DFT results

Calculations on ZrPtNi3Pd (R3m) with GGA-PBEsol (remark: doubtful: the cell and its end members may not have kept one structure) yield an enthalpy of mixing ΔH_mix from the F4̄3m end members ZrPtNi₄ and ZrPtPd₄ of 14.49 meV/atom.
With PET-MAD-S 1.6 (machine-learned potential), we obtain for a neutral H interstitial in CdHg5Te6 (P1) (24-atom cell, from the pure elements) a formation energy E_f of 0.82 eV.
With r²SCAN+rVV10, we obtain for LaRuNiGa₂ (P4/nmm) an atomic volume of 17.9 Å³ per atom.
With HSE06, we obtain for the (110) face of Au₅Zn₄Al (P4/mmm) (6.7 Å slab) (remark: doubtful: it includes the strain energy of another functional's geometry) a surface energy of 0.76 J/m2.
With LDA, we obtain for Sb substituting for P (site 2 of 2) in CaP2N4 (Cc) (1 in 8) (remark: doubtful: it includes the strain energy of another functional's geometry) a substitution energy E_sub of 4.79 eV.
With HSE06, we obtain for the (010) face of GdO₂ (C2/m) (7.8 Å slab) a conduction band minimum below the vacuum level of 1.04 eV.
Calculations on the point defect Zn_Mo in majindeite (Mg₂Mo₃O₈) (substitution level 1/6) with PBEsol+DMFT (remark: doubtful: a label or description may not fit the structure that was computed) yield a highest long-lived on-site d-electron moment in the paramagnetic (PM) phase of 0.061 Bohr magnetons and a largest instantaneous d-electron local moment of 1.587 Bohr magnetons.
With HSE12, we obtain for V₄AgGaC₂ (P6̄m2) a D(E) averaged from about 0.2 eV below to about 0.2 eV above E_F of 0.349 states/eV per atom.
With vdW-DF-C09, we obtain for the neutral point defect Sn_S (next to 4 Hg and 2 Sn) in Sn₂HgS₃ (I4/mmm) (30 atoms per supercell) a D(E) averaged from about 0.4 eV below to about 0.4 eV above E_F of 0.233 states/eV per atom.
Calculations on Hf₂NbWC₄ (C2/m) with r²SCAN yield a minimum distance between any two atoms of 2.214 Å.
Calculations on the neutral point defect V_C in Y₂FeZnC (P4/mmm) (30 atoms per supercell) with r²SCAN (remark: doubtful) yield a D(E) averaged from about 0.4 eV below to about 0.4 eV above E_F of 0.552 states/eV per atom, a near-E_F spin polarization of -8.92 %, a total spin magnetic moment of the cell of 2.524 Bohr magnetons and a max. atomic spin moment m_s of 2.102 Bohr magnetons.
Calculations on a neutral F interstitial in RbHgBiBr6 (P312) (27-atom cell) with r²SCAN yield a total spin magnetic moment of the cell of 1 Bohr magnetons and a max. atomic spin moment m_s of 0.240 Bohr magnetons.
With LDA, we obtain for the point defect Fe_Si in CsCl-type ruthenium monosilicide (Pm3̄m) (substitution level 1/16) (remark: doubtful: it includes the strain energy of another functional's geometry) a substitution energy E_sub of 1.60 eV.
Calculations on the neutral point defect V_In (site 3 of 3) in Ba₂In₄GeSn₃ (P4̄m2) (30-atom supercell, referenced to the pure elements) with HSE06 (remark: doubtful: it includes the strain energy of another functional's geometry) yield a formation energy E_f of 0.70 eV.
With optB88-vdW, we obtain for the neutral point defect V_Ge (site 5 of 6) in Ge₅Si₂ (Imm2) (supercell of 28 atoms, under germanium-rich conditions) (remark: doubtful: it includes the strain energy of another functional's geometry) a formation energy E_f of 1.84 eV.
With HSE06+D3(BJ), we obtain for a 2D sheet of SbTeBr (P3m1) (thickness of 2 layers) (remark: doubtful) a conduction band minimum below the vacuum level of 5.74 eV.